Calculated properties

Rb4O8ICl3 (Imm2); HSE06; average nearest-neighbor distance around I (CN = 2): 1.853 angstrom